Computed values

Within r2SCAN, hexagonal Lu5 Pb3 (P63/mcm) is found to have a (ρλ)_max (worst transport axis) of 58.0 ×10⁻¹⁶ Ω m². orthorhombic Ga8 Rh3 Y3 (Immm) was studied in r2SCAN, where its (ρλ)_max (worst transport axis) equals 30.9 ×10⁻¹⁶ Ω m². tetragonal Cu1 Ga1 Pt2 Sr1 (I-4m2) was studied in r2SCAN, where its (ρλ)_max (worst transport axis) equals 25.6 ×10⁻¹⁶ Ω m². Within r2SCAN, tetragonal Bi2 Hf1 Pd9 (P4/mmm) is found to have a (ρλ)_max (worst transport axis) of 31.8 ×10⁻¹⁶ Ω m². Within r2SCAN, rhombohedral Au5 In1 (R32) is found to have a (ρλ)_max (worst transport axis) of 10.7 ×10⁻¹⁶ Ω m². Within r2SCAN, monoclinic Ag5 Sb1 (C2/m) is found to have a (ρλ)_max (worst transport axis) of 18.3 ×10⁻¹⁶ Ω m². trigonal C2 Ga2 Mn3 V1 (P3m1) was studied in r2SCAN, where its (ρλ)_max (worst transport axis) equals 160 ×10⁻¹⁶ Ω m². rhombohedral Ag1 Ba1 Ga2 (R-3m) was studied in r2SCAN, where its (ρλ)_max (worst transport axis) equals 30.9 ×10⁻¹⁶ Ω m². Within r2SCAN, orthorhombic Cr1 N2 Zn1 (Pna21) is found to have a (ρλ)_max (worst transport axis) of 300 ×10⁻¹⁶ Ω m² and a spin polarization of the current of 100 %. HfTi3Si4 (Pm) was studied in r2SCAN, where its (ρλ)_max (worst transport axis) equals 34.8 ×10⁻¹⁶ Ω m². trigonal Ca2 Cs3 F9 Rb1 (P-3m1) was studied in r2SCAN, where its (ρλ)_max (worst transport axis) equals 99.9 ×10⁻¹⁶ Ω m² and its spin polarization of the current equals -100 %. Within r2SCAN, tetragonal Ge5 Sb1 Y8 (I-4) is found to have a (ρλ)_max (worst transport axis) of 58.7 ×10⁻¹⁶ Ω m² and a spin polarization of the current of 63 %. Within r2SCAN, orthorhombic Ir1 Si1 Y2 (Amm2) is found to have a (ρλ)_max (worst transport axis) of 57.7 ×10⁻¹⁶ Ω m². orthorhombic Al1 Au3 Sr2 (Fmmm) was studied in r2SCAN, where its (ρλ)_max (worst transport axis) equals 31.7 ×10⁻¹⁶ Ω m². Within r2SCAN, tetragonal Hf2 Pd9 Sb1 (P4/mmm) is found to have a (ρλ)_max (worst transport axis) of 67.1 ×10⁻¹⁶ Ω m². tetragonal Ru1 Sn1 Zn1 (I4/mmm) was studied in r2SCAN, where its (ρλ)_max (worst transport axis) equals 43.2 ×10⁻¹⁶ Ω m². Within r2SCAN, trigonal Ag1 F9 Pd2 Rb3 (P-3m1) is found to have a (ρλ)_max (worst transport axis) of 675 ×10⁻¹⁶ Ω m². Within r2SCAN, orthorhombic Ga3 Ge1 Y2 (Pmm2) is found to have a (ρλ)_max (worst transport axis) of 26.0 ×10⁻¹⁶ Ω m². Within r2SCAN, Nb5Ge3C (P63/mcm) is found to have a (ρλ)_max (worst transport axis) of 30.0 ×10⁻¹⁶ Ω m². Within r2SCAN, orthorhombic C1 Ge1 Zr3 (Cmcm) is found to have a (ρλ)_max (worst transport axis) of 25.3 ×10⁻¹⁶ Ω m². Within r2SCAN, hexagonal Ge1 Ir2 Mg4 Sn1 (P-6m2) is found to have a (ρλ)_max (worst transport axis) of 56.2 ×10⁻¹⁶ Ω m². trigonal B2 Ga2 Nb3 Ta1 (P3m1) was studied in r2SCAN, where its (ρλ)_max (worst transport axis) equals 25.9 ×10⁻¹⁶ Ω m². Within r2SCAN, hexagonal Pt1 Sc1 Si1 (P-6m2) is found to have a (ρλ)_max (worst transport axis) of 22.1 ×10⁻¹⁶ Ω m². trigonal Au1 Co8 Hf3 (P3m1) was studied in r2SCAN, where its (ρλ)_max (worst transport axis) equals 16.1 ×10⁻¹⁶ Ω m² and its spin polarization of the current equals 41 %.